Calculated properties

| compound | symmetry | theory | result |
|---|---|---|---|
| PaHBr2 | P6_3/mmc, hexagonal | r2SCAN+rVV10 | zz component of the H electric-field-gradient tensor in its principal axis system -0.47 ×10²¹ V/m²; EFG asymmetry parameter η at the H site 0.00; H quadrupolar coupling constant C_Q (absolute value) 0.033 MHz; highest-frequency H NQR line 0.025 MHz; zz component of the Br electric-field-gradient tensor in its principal axis system 1.61 ×10²¹ V/m²; EFG asymmetry parameter η at the Br site 0.00 |
| BaPdPtGa2 | P4/nmm, tetragonal | DFT (r2SCAN) | closest Pd–Ga contact distance 2.57 Å; closest Pt–Ga contact distance 2.60 Å; closest Ba–Pd contact distance 3.39 Å |